Computed values

[PET-OMAD-S (machine-learned potential)] HfNb [Pm-3m]: E_form = 0.11 eV atom⁻¹